Simulation summary

Within r2SCAN+rVV10, lone yttrium atom on a free-standing one-layer 1T-HfSe2 membrane with two Se vacancies, one in each face and as near each other as possible (at its adsorption site) is found to have a Bader charge on the Y atom of 1.26 e, a distance of closest approach between Y and Se atoms of 2.70 Å and a distance of closest approach between Y and Hf atoms of 3.09 Å.

An Al–Y defect pair (Al(Zr)–Y(Zr)) in monoclinic zirconia (P2_1/c) (charge -2, atom: Y with 7 O at 2.17 to 2.43 Å, part of the defect) was studied in r²SCAN, where its Y Bader charge q (ground state) equals 2.23 e.

A C–Y defect pair (C(O)–Y(Zr)) in ordered Hf0.5Zr0.5O2 (Pc) (polar orthorhombic phase, Hf and Zr in alternate (001) planes, charge +1, on the O site with 2 Zr at 2.04 to 2.16 Å and 1 Hf at 2.13 Å, atom: Y with 7 O at 2.20 to 2.84 Å and 1 C at 2.60 Å, part of the defect) was studied in r²SCAN, where its Y Bader charge q (ground state) equals 2.23 e.

Within r²SCAN, Si on Y's site next to interstitial H in cubic Y2O3 (Ia-3) (charge +2, on the Y site with 6 O at 2.25 to 2.33 Å) is found to have a Bader effective charge of an individual Y atom at a distance of 4.7 Å from the defect center of 2.20 e and a Bader effective charge of an individual Y atom at a distance of 4.8 Å from the defect center of 2.19 e.

Y migration by the vacancy mechanism in RhSi (Pnma) (on Rh's site, paired with a vacancy of Rh, axes b < a < c) was studied in r²SCAN, where its QTAIM (Bader) net atomic charge of Y at the saddle point equals 1.67 e, its m_Y at the TS equals 0 Bohr magnetons, its relaxation volume at the saddle point equals 16.5 Å³, its minimum Y-Si distance at the transition state equals 2.74 Å and its minimum Y-Rh distance at the transition state equals 2.77 Å.

Within r²SCAN, a F–Y defect pair (F(O)–Y(Al)) in α-alumina (R-3c) (charge -1, atom: Y with 6 O at 2.11 to 3.01 Å and 1 F at 2.14 Å, part of the defect) is found to have an Y Bader charge q (ground state) of 2.00 e.

Y_W in a-W50Si20N30 (sample mean, one value per site) was studied in r²SCAN (remark: a learned potential made the glass), where its Bader charge on the Y atom equals 1.65 e, its V_Bader(Y) equals 12.7 Å³, its magnetic moment per Y atom equals 0 Bohr magnetons and its nearest-neighbor distance of Y equals 2.19 Å.